First-principles data

| compound | space group | functional | calculated Eg [eV] |
|---|---|---|---|
| triclinic Be2AsP7 | P1 | TM | 0.54 |
| monoclinic Sr2CaPd3Si6 | C2/m | optB86b-vdW | 0.00 |